Computed values

Q: What does HSE06 on r²SCAN geometries give for an O atom (neighbours Ga at 1.82 Å (which has 4 O), In at 2.06 Å (6 O), In at 2.20 Å (4 O); 2.41 Å from the defect) at an O vacancy with one H 2.6 Å away (charge -1; as H on metal; the missing O was bonded to 3 In; the metals nearest to the vacant site are In at 1.5 Å, In at 2.0 Å, In at 2.3 Å, Ga at 3.1 Å and Zn at 3.2 Å) in amorphous In-Ga-Zn oxide (In:Ga:Zn = 2:3:1) (remark: such values missed their lab check; a learned potential made the glass; metals trap two of the electrons, and in HSE06 such forms are almost never as stable as charge +1)?
A: The quadrupole coupling C_Q of ¹⁷O is 4.69 MHz and the field-gradient asymmetry η is 0.52.

Q: What does LAK on r²SCAN geometries give for an O atom (of a hydroxyl; neighbours Ga at 1.90 Å (which has 4 O), Zn at 2.03 Å (4 O), Zn at 2.15 Å (5 O); H at 1.022 Å; 1.02 Å from the defect) at interstitial H (charge -1; as a hydroxyl; nearest metals Ga at 2.3 Å, Zn at 2.4 Å, Zn at 2.5 Å, Zn at 2.6 Å and In at 2.6 Å) in amorphous InGaZnO4 quenched at 3 K/ps (remark: such values missed their lab check; a learned potential made the glass; it may ionize in a larger cell; metals trap two of the electrons, and in HSE06 such forms are almost never as stable as charge +1; the sign means little, as η is near 1)?
A: The quadrupole coupling C_Q of ¹⁷O is -4.00 MHz and the field-gradient asymmetry η is 0.96.

Q: What does HSE06 on r²SCAN geometries give for an O atom (bonded to 2 In and 2 Zn; 2.91 Å from the defect) at an O vacancy (charge +2; the missing O was bonded to 4 Zn; nearest metals Zn at 2.5 Å, Zn at 2.6 Å, Zn at 2.6 Å, Zn at 2.9 Å and Zn at 3.0 Å) in amorphous 5:1:6 indium-gallium-zinc oxide (remark: such values missed their lab check; a learned potential made the glass)?
A: The quadrupole coupling C_Q of ¹⁷O is -1.84 MHz.

Q: What does HSE06 on r²SCAN geometries give for an O atom (bonded to 3 Ga; 3.50 Å from the defect) at interstitial H (charge -1; as a hydroxyl; nearest metals In at 2.5 Å, Ga at 2.6 Å, Ga at 2.6 Å, In at 3.0 Å and Ga at 3.2 Å) in amorphous InGaO_x (In/Ga = 1/5) (remark: such values missed their lab check; a learned potential made the glass; metals trap two of the electrons, and in HSE06 such forms are almost never as stable as charge +1)?
A: The quadrupole coupling C_Q of ¹⁷O is 5.00 MHz.

Task: estimate the LAK on r²SCAN geometries result for an O atom (bonded to 2 In and 1 Ga at 1.90 to 2.18 Å) in amorphous InGaO_x (In/Ga = 2/1) (quenched, defect-free, sample ID 3) (remark: such values missed their lab check; a learned potential made the glass).
Answer: quadrupole coupling C_Q of ¹⁷O 3.35 MHz

Q: What does r2SCAN give for an O atom (bonded to 1 In and 2 Ga; 2.75 Å from the defect) at an O vacancy holding two H (charge +2; as one H on metal and a hydroxyl; the missing O was bonded to 2 Ga; nearest metals Ga at 1.8 Å, Ga at 2.0 Å, Ga at 2.7 Å, In at 3.3 Å and In at 3.5 Å) in amorphous In-Ga oxide (In:Ga = 1:2) (remark: such values missed their lab check; a learned potential made the glass)?
A: The quadrupole coupling C_Q of ¹⁷O is 5.36 MHz and the field-gradient asymmetry η is 0.62.

Q: What does HSE06 on r²SCAN geometries give for an O atom (bonded to 1 In and 2 Zn; 3.44 Å from the defect) at an O vacancy (charge 0; the missing O was bonded to 1 In and 3 Zn; nearest metals In at 1.5 Å, Zn at 1.9 Å, Zn at 2.2 Å, Zn at 2.9 Å and Zn at 3.3 Å) in amorphous In-Zn oxide (In:Zn = 1:1) (remark: such values missed their lab check; a learned potential made the glass)?
A: The quadrupole coupling C_Q of ¹⁷O is 2.67 MHz.

Q: What does LAK on r²SCAN geometries give for an O atom (bonded to 3 Zn at 1.87 to 1.92 Å) in amorphous In-Zn oxide (In:Zn = 1:2) (defect-free, quenched sample 5) (remark: such values missed their lab check; a learned potential made the glass)?
A: The quadrupole coupling C_Q of ¹⁷O is 2.22 MHz.